Simulation summary

## Cu(111) (clean surface), surface Cu atom (bonded to 9 Cu, and to Al of the adsorbate; level with the adsorbate-free surface's top heavy atom; one of 2 alike) beside intact adsorbed AlMe2(OiPr), coverage 0.67 per nm²
PBEsol ΔSCF on r²SCAN+rVV10 geometries results
remark: its lab check passed, but had no case like this
core-level Cu 2p3/2 binding energy (from the Fermi level, calibrated to one measured line): 932.72 eV
core-level Cu 2p3/2 binding-energy shift (relative to the substrate's own line): -0.09 eV

## bare Cu2O(111), surface Cu atom (bonded to O, and to N of the adsorbate; 0.3 Å below the adsorbate-free surface's top heavy atom) beside intact adsorbed SiMe3(NMe2), coverage 0.81 per nm²
r²SCAN ΔSCF on r²SCAN+rVV10 geometries results
remark: its lab check passed, but had no case like this; another termination may be more stable; the surface is metastable, as it has a lower form; its calibration, in a metal, may not carry over; less sure for a transition metal in a compound
core-level Cu 2p3/2 binding energy (from the vacuum level of the adsorbate-free surface, calibrated to one measured line): 937.74 eV